DFT results

potassium dysprosium holmium selenide (K₂DyHoSe₄) (space group P2/m) by HSE (remark: 4f levels left out) => calculated E_gap 2.71 eV
barium yttrium oxide (Ba₅YO₆) (space group C2/m) by r²SCAN => formation energy per atom -2.85 eV/atom